## fully H-covered Si(111) (one terminal H per top Si), surface Si atom (bonded to H and 3 Si, and to B of the adsorbate; level with the adsorbate-free surface's top heavy atom) beside intact adsorbed BH3, surface concentration Γ = 0.87 nm⁻²
PBEsol ΔSCF on r2SCAN+rVV10 geometries results
remark: its lab check passed, but had no case like this
Si 2p3/2 core-level binding energy (CLBE, from the surface's pre-adsorption vacuum level, aligned to one measured peak): 104.96 eV
ΔBE(Si 2p3/2) vs. the substrate peak: 0.83 eV